Compound, System, Method, Remark, Result
Rh(C2H4)2Cp adsorbed on Rh(111) precovered with 1.3 (Cp) per nm², supercell area of 1.57 nm², r2SCAN+rVV10//rev-vdW-DF2, the same calculation in rev-vdW-DF2 missed its lab check on clean surfaces; the slab's lower magnetic state isn't used, formation energy (against Rh(C2H4)2Cp(g)) -1.44 eV; change in adsorption energy relative to the clean surface (positive = weaker binding) 0.33 eV
cyclo[CCHCHCHCH] on Ni-terminated δ-Ni2Si(100) (axes b < a < c), -, RPBE//rev-vdW-DF2, the same calculation in rev-vdW-DF2 missed its lab check, "E_f (vs. CH4(g), H2(g)) 6.96 eV"
fluorine substituting for oxygen in amorphous indium zinc oxide with In:Zn = 1:1, "at an O site originally bonded to Zn at 1.96 Å, In at 2.09 Å, In at 2.14 Å, Zn at 2.22 Å, Fermi level at the conduction band minimum, against ½F2 and ½O2", HSE06 (relaxed in HSE06), a learned potential made the glass; not checked against measurements; one site in one model, E_f (q = +1) -1.55 eV
CH3N bound to the (001) face of β-Mo2N terminated by both molybdenum and nitrogen, -, r2SCAN+rVV10//rev-vdW-DF2, the same calculation in rev-vdW-DF2 missed its lab check, "formation energy E_f with respect to gaseous CH4, NH3 and H2 0.27 eV"